Simulation summary

compound	system	method	remark	net unpaired spin on all sodium atoms combined [electrons]	net unpaired spin on all oxygen atoms combined [electrons]	net unpaired spin on all zinc atoms combined [electrons]
ZnO	pair made of Na at the Zn position and an O monovacancy (Na_{Zn}–V_{O}), Q = 0, S = 1/2, point group ~Cs	r²SCAN on HSE06 geometries	this charge is never the stable one	0.08	0.36	0.55